Simulation summary

ordered Sr1.5Ca0.5ZnWO6 in P1 | LDA | energy of mixing from Sr2ZnWO6 and Ca2ZnWO6 in the P21/c structure: 8.774 meV/atom